DFT (PBEsol) gives Cd2 Hg2 Se2 Te3 Zn1 (Cm, monoclinic) a mixing energy relative to Cd$_3$Hg$_2$Se$_2$Te$_3$ and Zn$_3$Hg$_2$Se$_2$Te$_3$ in the Cm structure of 2.385 meV/atom.